{"formula": "CdF4H2", "sg": "#12", "xc": "r2SCAN+D3(BJ)", "remark": "doubtful", "V/N [Å³ per atom]": 11}
{"formula": "Ba6MoWO12", "sg": "R-3", "case": "+2% biaxial strain in the (10-10) plane, other dimensions held", "xc": "DFT-r2SCAN", "remark": "doubtful: two programs disagree under PBEsol", "energy relative to the unstrained structure [meV/atom]": 7.741}